According to PBEsol+DMFT, Zn2SbTi3O8 (R-3m) (+2% biaxial strain parallel to (10-10), zero out-of-plane strain) has a max. long-lived d moment (PM state) of 0.353 Bohr magnetons, a maximum short-time (τ = 0) d-shell moment of 1.335 Bohr magnetons and a QP mass enhancement of 1.615.
At the PBEsol+DMFT level, Sc4Pt2PdLi (R-3m) shows a max. long-lived d moment (PM state) of 0.030 Bohr magnetons, a maximum short-time (τ = 0) d-shell moment of 0.745 Bohr magnetons and a QP mass enhancement of 1.003.
According to PBEsol+DMFT, Ca2FeRu3Si2P2 (Ima2) has a max. long-lived d moment (PM state) of 0.354 Bohr magnetons, a maximum short-time (τ = 0) d-shell moment of 1.705 Bohr magnetons and a QP mass enhancement of 1.217.
According to PBEsol+DMFT, NaMnPO5 (P-1) (under +3% shear between [001] and [010]) has a max. long-lived d moment (PM state) of 2.887 Bohr magnetons and a maximum short-time (τ = 0) d-shell moment of 3.085 Bohr magnetons.
According to PBEsol+DMFT, Zr2NbSi2 (P4/mbm) (uniaxial strain ∥ [110]: -3.6%) has a max. long-lived d moment (PM state) of 0.102 Bohr magnetons, a maximum short-time (τ = 0) d-shell moment of 1.742 Bohr magnetons and a QP mass enhancement of 1.053.
According to PBEsol+DMFT, YHfNi2 (P4/mmm) (on the lattice of YHfIr2) has a max. long-lived d moment (PM state) of 0.060 Bohr magnetons, a maximum short-time (τ = 0) d-shell moment of 1.033 Bohr magnetons and a QP mass enhancement of 1.142.
According to PBEsol+DMFT, Co6Pd2FeNi (Amm2) has a max. long-lived d moment (PM state) of 2.334 Bohr magnetons and a maximum short-time (τ = 0) d-shell moment of 2.664 Bohr magnetons.
At the PBEsol+DMFT level, Fe3Co2Al3 (R3m) (at 6 GPa) shows a max. long-lived d moment (PM state) of 2.225 Bohr magnetons and a maximum short-time (τ = 0) d-shell moment of 2.543 Bohr magnetons.
At the PBEsol+DMFT level, hexagonal FeGe (P6/mmm) (+1.6% uniaxial strain along [11-20]) shows a max. long-lived d moment (PM state) of 1.196 Bohr magnetons, a maximum short-time (τ = 0) d-shell moment of 1.986 Bohr magnetons and a QP mass enhancement of 2.662.
At the PBEsol+DMFT level, Fe3CoPd4 (C2/m) shows a max. long-lived d moment (PM state) of 2.749 Bohr magnetons and a maximum short-time (τ = 0) d-shell moment of 2.904 Bohr magnetons.
According to PBEsol+DMFT, TiWCo9Cu (R3m) has a max. long-lived d moment (PM state) of 0.648 Bohr magnetons, a maximum short-time (τ = 0) d-shell moment of 1.613 Bohr magnetons and a QP mass enhancement of 1.863.
According to PBEsol+DMFT, Fe4PtNi (Cmmm) (+1.6% biaxial strain parallel to (001)) has a max. long-lived d moment (PM state) of 1.977 Bohr magnetons and a maximum short-time (τ = 0) d-shell moment of 2.482 Bohr magnetons.
At the PBEsol+DMFT level, Fe14CoNi (I4/mmm) shows a max. long-lived d moment (PM state) of 1.862 Bohr magnetons and a maximum short-time (τ = 0) d-shell moment of 2.380 Bohr magnetons.
According to PBEsol+DMFT, CrGe2 (P6222) has a max. long-lived d moment (PM state) of 0.261 Bohr magnetons and a maximum short-time (τ = 0) d-shell moment of 1.986 Bohr magnetons.
At the PBEsol+DMFT level, WCo5 (Cmmm) (on the lattice of MnCo5) shows a max. long-lived d moment (PM state) of 0.347 Bohr magnetons, a maximum short-time (τ = 0) d-shell moment of 1.483 Bohr magnetons and a QP mass enhancement of 1.586.
At the PBEsol+DMFT level, MoPd4 (R-3m) shows a max. long-lived d moment (PM state) of 0.170 Bohr magnetons, a maximum short-time (τ = 0) d-shell moment of 1.802 Bohr magnetons and a QP mass enhancement of 1.146.